First-principles data

Fe4RhPd [F-43m] by r²SCAN -> Fe–Fe nearest-neighbor distance 2.38 Å, shortest Fe–Pd bond length 2.80 Å, shortest Fe–Rh bond length 2.80 Å
EuGe [Cmcm] by r²SCAN -> Ge 4p orbital occupancy per atom 2.8, mean energy of the filled germanium 4p states measured from the Fermi level -2.27 eV
Mg5Ga4Bi [P4/mmm] by r²SCAN -> mean Mg Bader volume 7.2 Å^3, mean Ga Bader volume 32.0 Å^3, mean Bi Bader volume 39.5 Å^3
Mn4NiAuN2 [P-6m2] by r²SCAN -> plasma energy ħω_p 3.03 eV, square root of the mean-square Fermi velocity 3.48 ×10⁵ m/s, bulk resistivity × electron mean free path 20.7 ×10⁻¹⁶ Ω m², minimum plasma frequency 1.88 eV, highest plasma frequency ω_p in any direction 3.46 eV, electrical resistivity times electron mean free path (ρ·λ) for transport along the best axis 16.4 ×10⁻¹⁶ Ω m²
CaRu2Al2B [P4/mmm] by r²SCAN -> real part of the relative permittivity at 633 nm 2.3, imaginary part of the dielectric function at 633 nm 10
Ag3MnO4 [C2/m] by HSE06 -> calculated electronic band gap 0.0 eV
potassium nitrite (KNO2) [P21/c] by r²SCAN -> DOS effective mass m_d* of the conduction band 9.6 m_0, effective density of states in the conduction band at room temperature 7.5e+20 per cm³, CB1–CB2 separation 0.00 eV, effective mass of holes 22 m_0, hole density-of-states effective mass 21 m_0, valence-band effective DOS at room temperature 2.5e+21 per cm³
Sr3In4 [Immm] by r²SCAN (remark: metallic, and in good metals electrons carry most of the heat) -> ratio of bulk modulus to shear modulus 1.40, longitudinal wave velocity 3.40 km s⁻¹, S-wave velocity V_S 2.05 km s⁻¹, Debye-averaged speed of sound 2.27 km s⁻¹, Θ_D 210 K, κ_L,min 0.40 W/m·K
Ti3Nb2Rh [Cmmm] by r²SCAN -> bare Drude plasma energy 4.05 eV, unscreened plasma energy (minimum over polarisation directions) 3.83 eV, lowest plasmon excitation energy 10.32 eV, −ε_1/ε_2 at 633 nm 0.15, solar absorptance α_s (opaque) 34 %, visible transmittance T_vis at a film thickness of 10 nm 16 %
SrBi(BO3)2 [C2/c] by r²SCAN -> mean Sr Bader volume 17.0 Å^3, mean Bi Bader volume 16.1 Å^3, mean B Bader volume 1.7 Å^3, mean O Bader volume 16.0 Å^3
AcPdTaO6 [P-31c] by r²SCAN -> calculated spin-orbit-corrected direct band-gap energy 2.14 eV
SrPtSnSi2 [I4mm] by r²SCAN -> ρ × λ (worst axis) 23.3 ×10⁻¹⁶ Ω m²
Ca2MnPt3Si4 [P-4m2] by r²SCAN -> mean Bader charge on calcium atoms 1.42 e, mean Bader charge on manganese atoms 0.54 e, mean Bader charge on platinum atoms -1.92 e, mean Bader charge on silicon atoms 0.60 e
MgNiAl5 [P4/mmm] by r²SCAN -> zz component of the Mg electric-field-gradient tensor in its principal axis system 0.48 ×10²¹ V/m², Mg quadrupolar asymmetry parameter η_Q 0.00, magnitude of C_Q(Mg) 2.33 MHz, highest nuclear quadrupole resonance frequency of magnesium 0.699 MHz, zz component of the Ni electric-field-gradient tensor in its principal axis system 0.76 ×10²¹ V/m², Ni quadrupolar asymmetry parameter η_Q 0.00
RbMgMnBr5 [C2/c] by r²SCAN+U+rVV10 -> Rb 4p orbital occupancy per atom 6.0, occupied Rb 4p band center relative to the valence band maximum -9.07 eV, Mn 3d orbital occupancy per atom 5.2, occupied Mn 3d band center relative to the valence band maximum -2.80 eV, Br 4p orbital occupancy per atom 5.7, occupied Br 4p band center relative to the valence band maximum -1.44 eV
LuBi(BO3)2 [R-3] by r²SCAN -> zz component of the Lu electric-field-gradient tensor in its principal axis system -10.2 ×10²¹ V/m², Lu quadrupolar asymmetry parameter η_Q 0.00, magnitude of C_Q(Lu) 857 MHz, highest nuclear quadrupole resonance frequency of lutetium 184 MHz, zz component of the Bi electric-field-gradient tensor in its principal axis system -7.17 ×10²¹ V/m², Bi quadrupolar asymmetry parameter η_Q 0.00
Rb2GaNpS5 [Cmc21] by r²SCAN+rVV10 -> Np 5f orbital occupancy per atom 3.9, occupied Np 5f band center relative to the valence band maximum -1.52 eV, S 3p orbital occupancy per atom 4.6, occupied S 3p band center relative to the valence band maximum -2.26 eV
La3Au4In2 [C2/m] by r²SCAN -> shortest Au–In bond length 2.77 Å, shortest La–Au bond length 3.13 Å
CsPCl4 [C2/m] by r²SCAN + SOC -> valence-band spin splitting 0.00 meV, coefficient α of the SOC-induced valence-band spin splitting 0.00 eV Å, spin-splitting energy ΔE (CB) 0.00 meV, conduction-band spin-splitting coefficient α 0.00 eV Å
Na2ReN3 [Cmc21] by r²SCAN -> mean Bader charge on sodium atoms 0.87 e, mean Bader charge on rhenium atoms 2.29 e, mean Bader charge on nitrogen atoms -1.34 e
C7H9BO3 [P21/c] by HSE06 -> calculated electronic band gap 4.6 eV
Y4Pd2Ga5 [P2/m] by r²SCAN -> Y 4d orbital occupancy per atom 2.0, mean energy of the filled yttrium 4d states measured from the Fermi level -2.37 eV, Pd 4d orbital occupancy per atom 9.3, mean energy of the filled palladium 4d states measured from the Fermi level -3.61 eV, Ga 4s orbital occupancy per atom 1.2, mean energy of the filled gallium 4s states measured from the Fermi level -6.23 eV
LaMgPd2Ge2 [P-3m1] by r²SCAN -> shortest Pd–Ge bond length 2.55 Å, shortest Mg–Pd bond length 2.76 Å, shortest La–Ge bond length 3.20 Å
KAg2AsSe3S [Cm] by r²SCAN+rVV10 -> As 4p orbital occupancy per atom 2.8, Se 4p orbital occupancy per atom 4.6, occupied Se 4p band center relative to the valence band maximum -2.90 eV, S 3p orbital occupancy per atom 4.7, occupied S 3p band center relative to the valence band maximum -3.41 eV